First-principles data

Q: What does r²SCAN+rVV10 give for a shorted FeCAP made of (001)-oriented Pca21 ZrO2 and Mo(110) electrodes (8 cation planes thick, bcc Mo strained to fit the film, abrupt single-domain model, polarization counted from cubic fluorite, with 1/2 O removed for each outermost cation at its top interface, polarized toward the top interface) (remark: not checked against measurements)?
A: The Pz(film center)/Pz(bulk) is 92 %.